Simulation summary

At the PBE0 level, In2GaAl2BAs6 (P1) (Cm order with 50% unlike pairs) (remark: doubtful: it includes the strain energy of another functional's geometry) shows an energy per atom referenced to the Cm-ordered phase with 30% unlike pairs of -2.304 meV atom⁻¹.